With r2SCAN, we obtain for interstitial O in amorphous In-Ga oxide (In:Ga = 3:1) (charge -1, with O bonded to In at 2.08 Å, In at 2.09 Å, In at 2.16 Å, In at 2.24 Å) (remark: a learned potential made the glass) an AIM charge q(O) of that atom of -1.28 e.
Calculations on oxygen interstitial (O_i) in a-InGaZnO4 quenched at a rate of 3 K/ps (charge state -1, bond lengths O–Ga 1.82 and 1.86 Å, O–In 2.22 Å) with r2SCAN (remark: a learned potential made the glass) yield an AIM charge q(O) of that atom of -1.28 e.
With r2SCAN, we obtain for amorphous indium gallium zinc oxide (In:Ga:Zn = 3:1:1 in atomic ratio) with interstitial oxygen (charge -1, with O bonded to In at 2.11 Å, In at 2.26 Å, In at 2.51 Å, In at 2.63 Å) (remark: a learned potential made the glass) an AIM charge q(O) of that atom of -0.95 e.
With r2SCAN, we obtain for interstitial O in amorphous In-Zn oxide (In:Zn = 1:1) (charge -1, with O bonded to In at 2.10 Å, In at 2.13 Å, In at 2.13 Å) (remark: a learned potential made the glass) an AIM charge q(O) of that atom of -1.15 e.